Computed values

AgSeF5 (space group No. 9), holes by r2SCAN + SOC (remark: The holes are so heavy that they may hop rather than move in bands, which the calculation assumes) => S (600 K, doping 1e+18 cm⁻³) 827 μV/K, S (600 K, doping 1e+19 cm⁻³) 628 μV/K, S (600 K, doping 1e+20 cm⁻³) 430 μV/K, S (600 K, doping 1e+21 cm⁻³) 228 μV/K
chalcopyrite beryllium silicon nitride, conduction-band electrons by HSE06 + SOC => S (600 K, doping 1e+18 cm⁻³) -515 μV/K, S (600 K, doping 1e+19 cm⁻³) -323 μV/K, S (600 K, doping 1e+20 cm⁻³) -160 μV/K
SbAsTe3 (space group C2/m), electrons by HSE06 + SOC => S (600 K, doping 1e+18 cm⁻³) -190 μV/K, S (600 K, doping 1e+19 cm⁻³) -338 μV/K, S (600 K, doping 1e+20 cm⁻³) -173 μV/K, S (600 K, doping 1e+21 cm⁻³) -47 μV/K
Mg3TiO2(BO3)2 (space group No. 26), conduction-band electrons by HSE06 + SOC => S (600 K, doping 1e+18 cm⁻³) -743 μV/K, S (600 K, doping 1e+19 cm⁻³) -545 μV/K, S (600 K, doping 1e+20 cm⁻³) -346 μV/K, S (600 K, doping 1e+21 cm⁻³) -144 μV/K
ThB2O5 (space group No. 15), conduction-band electrons by r2SCAN + SOC (remark: The electrons are so heavy that they may hop rather than move in bands, which the calculation assumes) => S (600 K, doping 1e+18 cm⁻³) -839 μV/K, S (600 K, doping 1e+19 cm⁻³) -640 μV/K, S (600 K, doping 1e+20 cm⁻³) -442 μV/K, S (600 K, doping 1e+21 cm⁻³) -242 μV/K
ordered Mg0.25Hg0.25Cd0.5S (space group No. 121), holes by HSE06 + SOC => S (600 K, doping 1e+18 cm⁻³) 701 μV/K, S (600 K, doping 1e+19 cm⁻³) 503 μV/K, S (600 K, doping 1e+20 cm⁻³) 309 μV/K, S (600 K, doping 1e+21 cm⁻³) 135 μV/K
CaAl2Si2-type BaMg2As2 (space group P-3m1), electrons by r2SCAN + SOC => S (600 K, doping 1e+18 cm⁻³) -618 μV/K, S (600 K, doping 1e+19 cm⁻³) -420 μV/K, S (600 K, doping 1e+20 cm⁻³) -229 μV/K, S (600 K, doping 1e+21 cm⁻³) -78 μV/K
LiLa4AuO8 (space group Cmmm), electrons by HSE06 + SOC => S (600 K, doping 1e+18 cm⁻³) -657 μV/K, S (600 K, doping 1e+19 cm⁻³) -458 μV/K, S (600 K, doping 1e+20 cm⁻³) -260 μV/K, S (600 K, doping 1e+21 cm⁻³) -75 μV/K
Ba2SiSe3S (space group No. 11), holes by r2SCAN + SOC => S (600 K, doping 1e+18 cm⁻³) 654 μV/K, S (600 K, doping 1e+19 cm⁻³) 456 μV/K, S (600 K, doping 1e+20 cm⁻³) 260 μV/K, S (600 K, doping 1e+21 cm⁻³) 78 μV/K
CH4LiO3P (space group No. 14), conduction-band electrons by HSE06 + SOC => S (600 K, doping 1e+18 cm⁻³) -523 μV/K, S (600 K, doping 1e+19 cm⁻³) -327 μV/K, S (600 K, doping 1e+20 cm⁻³) -147 μV/K, S (600 K, doping 1e+21 cm⁻³) -27 μV/K
KLi6BiO6 (potassium lithium bismuth oxide) (space group No. 166), holes by r2SCAN + SOC => S (600 K, doping 1e+18 cm⁻³) 808 μV/K, S (600 K, doping 1e+19 cm⁻³) 610 μV/K, S (600 K, doping 1e+20 cm⁻³) 412 μV/K, S (600 K, doping 1e+21 cm⁻³) 215 μV/K
BaAl2O(BO3)2 (space group No. 155), conduction-band electrons by HSE06 + SOC => S (600 K, doping 1e+18 cm⁻³) -504 μV/K, S (600 K, doping 1e+19 cm⁻³) -308 μV/K, S (600 K, doping 1e+20 cm⁻³) -131 μV/K